With HISS, we obtain for an O vacancy holding one H in amorphous In-Ga-Zn oxide (In:Ga:Zn = 4:1:1) (17 sampled sites that can trap electrons, Fermi level at the conduction band minimum) (remark: a learned potential made the glass; not checked against measurements) a fraction of sites with stable charge state +1 of 100 %. Calculations on H_O in a-InZnO (In:Zn = 2:1) (18 sampled sites that can trap electrons, Fermi level at the conduction band minimum) with r2SCAN (remark: a learned potential made the glass; not checked against measurements) yield a fraction of sites with stable charge state +1 of 100 %. Calculations on interstitial hydrogen in amorphous indium gallium oxide (In:Ga = 3:1) (32 sampled sites that can trap electrons, Fermi level at the conduction band minimum) with HISS (remark: a learned potential made the glass) yield a fraction of sites with stable charge state +1 of 100 %. Calculations on one H atom captured in an O vacancy in a-InGaZnO_x (In:Ga:Zn = 1:1:2) (24 sampled sites that can trap electrons, Fermi level at the conduction band minimum) with r2SCAN (remark: a learned potential made the glass; not checked against measurements) yield a fraction of sites with stable charge state +1 of 100 %.